Calculated properties

AlCoCr4B4 [Pmm2]
functional: r2SCAN
cell volume per atom: 9.1 Å³/atom

Sn3PtTa2 [P-3m1]
functional: r2SCAN
cell volume per atom: 24.5 Å³/atom

AgCs2I [Fm-3m]
functional: r2SCAN
cell volume per atom: 47.1 Å³/atom

Al3LaTe6 [I422]
functional: r²SCAN+rVV10
cell volume per atom: 33.0 Å³/atom